At the HSE06 level, the (100) surface of Rh2O3 [Pbcn] (7.2 Å film) shows a calculated E_gap of 2.04 eV. In the lab, bulk Rh2O3 (Rh2O3-I, corundum, R-3c) shows an optical gap of 1.22 eV (indirect, weak transition near 830 nm, reflectance).